First-principles data

formula	symmetry	case	method	remark	ω$_{max}$(Γ) [cm-1]
lutetium tantalum oxide (LuTaO$_{4}$)	P2/c	under uniaxial strain of +2.4% in the [010] direction	PBEsol	without LO-TO splitting	805